| Formula | Symmetry | Case | Functional | Third- to second-order force ratio F_3/F_2 in percent at classical thermal displacements | Γ_4ph as a percentage of Γ_total for heat-carrying phonons | off-diagonal contribution to lattice thermal conductivity in percent |
|---|---|---|---|---|---|---|
| monoclinic Ge₂SeS | P2₁/m, no. 11 | calculated at 600 K | r2SCAN+rVV10 | 27 | 17 | 7 |